Computed values

1. Ba₃Cu₂Sb₄ in C2/m, monoclinic: r2SCAN+rVV10 volume 32.4 Å^3/atom